tetragonal AlV8 (space group I4/mmm, No. 139), (110) face, 6.3 Å thick by DFT-r2SCAN => work function 4.8 eV
tetragonal BaLa2O2 (space group I4/mmm, No. 139), (100) face, 8.3 Å thick by DFT-r2SCAN => work function 2.3 eV
tetragonal Hf3Se (space group I-4, No. 82), (110) face, 15.3 Å thick by AM05 => work function 2.9 eV
Pt5Ge (space group C2/m), (110) surface, 13.4 Å film by BEEF-vdW => work function 5.6 eV
tetragonal C2Y, (001) face, 15.4 Å thick by DFT (LDA) => work function 4.7 eV
rhombohedral LiS2Sn (space group R-3m, No. 166), (10-10) face, 6.5 Å thick by DFT (LDA) => work function 4.8 eV
orthorhombic MoNbSi (space group Pnma, No. 62), (001) face, 16.1 Å thick by DFT-PBEsol => work function 4.5 eV
hexagonal Ca2Cu3Ga (space group P6_3/mmc, No. 194), (10-10) face, 13.8 Å thick by DFT-PBEsol => work function 2.5 eV
Ta5Ru (space group C2/m), (100) surface, 19.4 Å film by DFT (LDA) => work function 3.5 eV
orthorhombic Hf5Ru6Ta (space group Immm, No. 71), (001) face, 13.6 Å thick by DFT-HSE06 => work function 4.4 eV
Ti2Si (space group P63/mmc), (10-10) surface, 11.4 Å film by DFT-PBEsol => work function 4.1 eV
FeCoNi4 (space group Pmm2), (110) surface, 8.0 Å film by DFT-PBEsol => work function 5.2 eV
GeSbTe3, substitutional arsenic on the germanium site in a sheet, 25% As substitution by AM05 => work function 4.8 eV
orthorhombic CdPb4S5 (space group Immm, No. 71), (100) face, 6.1 Å thick by DFT-PBEsol => work function 4.5 eV
Mg2NbIr (space group F-43m), (110) surface, 18.0 Å film by DFT-HSE06 (remark: doubtful) => work function 4.0 eV
BaLa2Se3 (space group P-3m1), (10-10) surface, 7.5 Å film by DFT-HSE06 => work function 3.3 eV